Simulation summary

PBE+D3(BJ) gives SiZr2GeO8 [Pmm2] (at 2 GPa) a volume per atom of 10.4 Å³/atom. SevenNet-l3i5 (machine-learned potential) gives α-iron a longitudinal sound velocity vl (polycrystalline) of 4.703 km s⁻¹, a polycrystalline transverse sound velocity of 2.649 km s⁻¹ and an elastic Debye temperature θD of 388.9 K. Measurements on it find a longitudinal speed of sound of 5.957 km/s (293 K), a transverse speed of sound of 3.22 km/s (soft iron) and a Debye temperature of 470 K (α). MS2 gives L12 Pt3Zn [Pm-3m] (remark: doubtful) an average band velocity magnitude at EF of 4.405 10⁵ m/s. PBEsol predicts that Ti4PtNi3Si4 [Pm] (-2.4% biaxial strain in the (001) plane) has a volume per atom of 12.8 Å³/atom.